Simulation summary

Crystal, Space group, Case, Functional, Result, measured
BHf, No. 166, (01-18) facet, r²SCAN, surface energy 2.5 J/m², -
CaNa4P14, No. 148, -, HSE, calculated least direct gap 2.52 eV; density 1.84 g/cm³; energy above competing phases 60 meV/atom, -
In6S4Se3, No. 146, -, linear response in r2SCAN, electron-phonon coupling λ 0.86, -
BrF2GeH4SiY, No. 10, -, r²SCAN, bulk modulus 15 GPa, -
B4BaHf2O12Pb, No. 148, -, r²SCAN, volume 13 Å³ per atom, -
alpha-AlF3, R-3c, -, DD-r2SCANH, calculated band gap 15.0 eV, band gap 11.0 eV (approximate value)
B2TaV, No. 38, -, r²SCAN, formation energy -0.9 eV per atom, -
CuPN2, I-42d, temperature: 300, HSE, lattice thermal conductivity in its best direction at 300 K by the Boltzmann equation in HSE06 21.28 W/(m K); mean lattice thermal conductivity with one isotope of each element at 300 K by the Boltzmann equation in HSE06 18.66 W/(m K); share of the heat-carrying phonons' scattering that is by four-phonon collisions at 300 K by the Boltzmann equation in HSE06 18.6 %; free path beyond which half of the heat is carried at 300 K by the Boltzmann equation in HSE06 496.3 nm; lattice thermal conductivity along a at 300 K by the Boltzmann equation in HSE06 17.26 W/(m K); lattice thermal conductivity along b at 300 K by the Boltzmann equation in HSE06 17.26 W/(m K), -